With HISS, we obtain for a nitrogen dangling bond with two Ga neighbours and one Al neighbour plus an added F atom, near the interface of Si3N4 grown on the polar faces of Al0.25Ga0.75N (interface 2 (Si3N4 on N-polar Al0.25Ga0.75N(000-1)), 1.1 Å into the Al0.25Ga0.75N) (remark: one site in one model; shallow levels aren't counted; a lower structure may be missing; the passivant doesn't stay bonded at the defect; the defect moves or rebonds away from this site; the carrier is trapped on other atoms nearby) a stable charge with the Fermi level at the VBM of Al0.25Ga0.75N of 4 e and a stable charge with the Fermi level at the CBM of Al0.25Ga0.75N of -2 e.